Within HSE06 ΔSCF, an Al atom (bonded to 5 O at 1.79 to 2.05 Å; 2.1 Å from the defect's centre; 2.0 Å into the amorphous Al2O3 from the interface) at an O vacancy (charge +2; 2.8 Å into the amorphous Al2O3 from the interface) in a stack of Al2O3/Si(001) (remark: atoms' shifts narrowly missed their lab check; one small model of the interface; includes a wider rearrangement of the stack; the frozen core made Al's shifts 12% off in test molecules) is found to have an Al 2p core-level shift (CLS) referenced to the same atom in the defect-free cell of 1.30 eV.